Calculated properties

non-crystalline InGaZnO4, O atom (bonded to 2 In, 1 Ga and 1 Zn; 3.44 Å from the defect) at an O vacancy with one H 3.4 Å away (charge -1; as H on metal; the missing O was bonded to 3 In and 1 Ga; the metals nearest to the vacant site are Ga at 1.5 Å, Zn at 1.9 Å, Ga at 2.2 Å, Zn at 3.2 Å and Ga at 3.3 Å) by r2SCAN (remark: such values missed their lab check; a learned potential made the glass; metals trap two of the electrons, and in HSE06 such forms are almost never as stable as charge +1) -> C_Q (e²qQ/h) of ¹⁷O 2.02 MHz, quadrupolar asymmetry 0.62
ordered Hf0.5Zr0.5O2 in Pc, hydrogen-yttrium pair (H_i–Y_Zr), polar orthorhombic phase, Hf and Zr in alternate (001) planes, charge -1, spin 1/2, about C1 symmetry, nucleus: Zr with 7 O at 2.04 to 2.31 Å, 3.55 Å from the atom with the most spin by PBEsol on HSE06 geometries (remark: hardly checked against measurements for such a metal; this charge is never the stable one; the orbital term is left out, and may be large; the isotropic part lacks core polarization) -> ⁹¹Zr anisotropic hyperfine coupling constant b (A∥ = a + 2b) -0.79 MHz
Zn/Mg(0001) (single adatom) by transition-state theory on PBEsol with r2SCAN+rVV10's prefactor (remark: the same calculation in r2SCAN+rVV10 missed its lab check on barriers; the prefactor is assumed, and may be tenfold off) -> per-path rate constant for adatom exchange with a surface atom at 25 °C 4900 s⁻¹, per-path rate constant for adatom exchange with a surface atom at 100 °C 250000 s⁻¹, per-path rate constant for adatom exchange with a surface atom at 250 °C 2.2e+07 s⁻¹, per-path rate constant for adatom exchange with a surface atom at 400 °C 2.7e+08 s⁻¹
MoCl2F3 + HF → MoClF4 + HCl (gas-phase protonolysis) by transition-state theory with Eckart tunneling on PBE0-D3(BJ)//ωB97X-D3(BJ) (remark: the same calculation in ωB97M-V missed its lab check on rates) -> base-10 logarithm of the limiting high-pressure rate constant k_∞ in cm³ molecule⁻¹ s⁻¹ at 100 °C -13.7, base-10 logarithm of the limiting high-pressure rate constant k_∞ in cm³ molecule⁻¹ s⁻¹ at 200 °C -13.6, base-10 logarithm of the limiting high-pressure rate constant k_∞ in cm³ molecule⁻¹ s⁻¹ at 300 °C -13.6, base-10 logarithm of the limiting high-pressure rate constant k_∞ in cm³ molecule⁻¹ s⁻¹ at 400 °C -13.5
interstitial H near the interface of Si3N4 on Si(001), 1.5 Å into the amorphous Si3N4 from interface 2, bonded to 1 N at charge +1, bonded to 1 Si at charge -1, Fermi level at the VBM of Si, against H2 molecules by r2SCAN (remark: one site in one model; not checked against measurements) -> E_form(q = +1) -0.91 eV
diamond-cubic Ge in Fd-3m, S on Ge's site next to interstitial H, at the measured lattice, charge +1, C3v symmetry, local vibrational mode: the 3rd highest of 3, 2-fold degenerate by r2SCAN (remark: the cell may be too small) -> fraction of the mode's kinetic energy localized on the defect's S atom 0.53, fraction of the mode's kinetic energy on a Ge atom 2.39 Å from the defect's S atom (largest fraction among 3 such atoms) 0.08, squared amplitude of the normalized mass-weighted eigenvector on a Ge atom 2.39 Å from the defect S, 2nd largest of 3 such values 0.08, fraction of the mode's kinetic energy on a Ge atom 2.39 Å from the defect's S atom (3rd largest fraction among 3 such atoms) 0.08
Zn substituting for Si near the a-SiO2/a-InGaZnO4 interface, a-SiO2 side, 2.3 Å from interface 1, site with 4 O nearest neighbors by HSE06 (remark: one site in one model; shallow levels aren't counted; includes a wider rearrangement of the stack) -> stable defect charge at E_F − E_V = 0, with E_V that of a-InGaZnO4 2 e, q at E_F = E_CBM of amorphous InGaZnO4 -1 e
gas-phase dipolar dissociation e⁻ + Mo(C4H6)(CO)2 → Mo(C4H6)(CO)⁻ + CO⁺ + e⁻, ligand: butadiene by CCSD(T)//ωB97X-D3(BJ) (remark: not checked against measurements; a ground state's spin is unsure) -> thermochemical onset at 0 K 14.90 eV
3C-SiC in F-43m, Au on Si's site, in its lowest form at each charge by HSE06 (remark: the spin is unsure; it may have changed its form; not checked against measurements) -> defect level E(0/-1) − E_v in the most stable orientation, uniaxially stressed along [110] to +1% strain 1.563 eV
TiO2(001) (anatase, hydroxylated, terminal OH at 4.7 nm⁻²), O atom (bonded to C and Hf) of intact adsorbed Hf(OMe)4, adsorbate coverage of 0.78 per nm² by r2SCAN ΔSCF on r2SCAN+rVV10 geometries (remark: not checked against measurements; the real surface's full reconstruction is left out) -> change in oxygen 1s binding energy from that of oxygen bonded to carbon and hafnium in hafnium(IV) methoxide vapour 0.07 eV, initial-state part of the O 1s shift (relative to O bonded to C and Hf in gaseous Hf(OMe)4) 1.30 eV, final-state (screening) part of the O 1s shift (relative to O bonded to C and Hf in gaseous Hf(OMe)4) -1.23 eV
Ti2AlC in P63/mmc, N trapped at a vacancy of Al, N next to 2 Al and 2 Ti, including the vacancy's formation, N taken from NH3 with release of H2, removed Al referred to the pure element by r2SCAN+rVV10 on rescaled r2SCAN geometries (remark: not checked against measurements) -> solution energy E_sol excluding zero-point energy 2.44 eV, dissolution energy with r2SCAN zero-point correction 1.99 eV
conversion of H2O + Si(OH)3(Si(SiH3)3) to Si(OH)4 + SiH(SiH3)3 in water, non-ionized species at 1 mol·L⁻¹ in pure water, solvent not modeled explicitly by ωB97M-V/SMD//B3LYP-D4 (remark: checked against only a few measurements) -> G(products) − G(reactants) at 25 °C -113.2 kJ/mol, E_el(products) − E_el(reactants) -92.7 kJ/mol